crystal; case; theory; remark; total electron-impact ionization cross section at 8 eV [Å²]; total electron-impact ionization cross section at 10 eV [Å²]; total electron-impact ionization cross section at 12 eV [Å²]; total electron-impact ionization cross section at 15 eV [Å²]; total electron-impact ionization cross section at 20 eV [Å²]; total electron-impact ionization cross section at 30 eV [Å²]
gaseous Al(OH2); name: aquaaluminium; binary-encounter-Bethe (BEB) theory on Hartree-Fock orbitals with an ωB97M-V threshold; "not checked against measurements; a structure keeps a stray imaginary mode"; 2.48; 3.81; 5.01; 6.23; 7.40; 8.41
gaseous Fe(CO)4(SMe2); name: tetracarbonyl(dimethyl sulfide)iron; binary-encounter-Bethe (BEB) theory on Hartree-Fock orbitals with an ωB97M-V threshold; "not checked against measurements; its ionization threshold is unsure; Hartree-Fock's electronic state may differ from DFT's"; 0.0748; 0.401; 0.877; 1.85; 4.96; 11.7
gaseous TiCp(NMe2)3; name: (cyclopentadienyl)tris(dimethylamido)titanium; binary-encounter-Bethe (BEB) theory on Hartree-Fock orbitals with an ωB97M-V threshold; "not checked against measurements; Hartree-Fock's electronic state may differ from DFT's"; 0.242; 1.14; 2.74; 5.80; 13.4; 25.2
gaseous AlHMe; name: hydrido(methyl)aluminium; binary-encounter-Bethe (BEB) theory on Hartree-Fock orbitals with an ωB97M-V threshold; not checked against measurements; 0.182; 0.664; 1.17; 2.08; 3.93; 6.01